Mo2CF2 (No. 164), temperature: 300 by r²SCAN+D4 -> share of the heat-carrying phonons' scattering that is by four-phonon collisions at 300 K by the Boltzmann equation in r2SCAN 5.2 %, free path beyond which half of the heat is carried at 300 K by the Boltzmann equation in r2SCAN 29.0 nm
TcMo2(10-13) (No. 164) by r²SCAN+rVV10 -> surface energy 3.4 J/m²
LiC6 (P6/mmm) by r²SCAN -> phonon-limited resistivity at 300 K along the best direction 2.32 μΩ cm, ratio of the highest to the lowest resistivity by direction 7.68, phonon-limited resistivity at 77 K by Ziman's formula in r2SCAN 0.20 μΩ cm, rise of the phonon-limited resistivity with temperature at 300 K in r2SCAN 0.675 % per K, Drude lifetime of the electrons at 300 K in r2SCAN 43.0 fs, plasma energy in r2SCAN 5.90 eV; vs experiment: plasma energy 5.5 eV (in the basal plane, optical reflectance)
TiSi2O6 (No. 5) by r²SCAN -> bulk modulus 23 GPa